Computed values

When magnesium at the Σ9 (221)[1-10] symmetric tilt grain boundary in fcc rhodium (0.87 nm² per solute atom) is calculated with r2SCAN (remark: this method missed its lab check), the segregation energy at the most stable site, relative to a substitutional site in bulk Rh (negative = favorable segregation) is -0.18 eV.
We ran RPBE on P at the coincidence interface of Rh(111) with O-terminated α-quartz SiO2(0001) (one solute atom per 0.81 nm², matched at 13:4 surface cells, rotated by 13.9°, SiO2 strained by -1.5% and -1.5%) (remark: not checked against measurements; an idealized interface, with no sites tried inside the SiO2; a lower, rearranged form isn't counted; may depend strongly on the coverage) and found that its segregation energy at the most stable site, relative to a substitutional site in bulk Rh (negative = favorable segregation) is -1.59 eV.
When Zr at the Rh(111)/TaN(0001) coincidence interface with Ta-terminated WC-type TaN (substitutional on Rh (3.3 Å from the interface plane, one solute per 1.00 nm²), 16:13 commensurate cells, misorientation 13.9°, TaN strains 1.5% and 1.5%) is calculated with r2SCAN (remark: not checked against measurements; an idealized interface, with no sites tried inside the TaN), the energy of the segregated solute minus that of the solute on a substitutional site in bulk Rh is 0.08 eV.
When Ru at the coincidence interface of Rh(111) with two sheets of graphene (1 solute atom/0.81 nm², supercell matching 13:16 surface cells, rotation θ = 13.9°, ε(graphene) = -1.6%, -1.6%) is calculated with RPBE+D4 (remark: not checked against measurements; an idealized interface, with no sites tried inside the graphene; its dispersion energy is unsure; its electronic state is unsure), the segregation energy at the most stable site, relative to a substitutional site in bulk Rh (negative = favorable segregation) is -0.13 eV.
We ran r2SCAN on Zr segregant at the N-terminated Rh(111)/TiN(111) coincidence interface (most compressed Rh site substituted (one solute per 1.00 nm²), 16:13 commensurate cells, misorientation 13.9°, TiN strains -0.4% and -0.4%) (remark: not checked against measurements; an idealized interface, with no sites tried inside the TiN) and found that its energy of the segregated solute minus that of the solute on a substitutional site in bulk Rh is -1.16 eV.